First-principles data

[revTPSS] Sn in Ia-3 (remark: doubtful: it includes the strain energy of another functional's geometry): energy relative to the diamond cubic phase = 42.40 meV atom⁻¹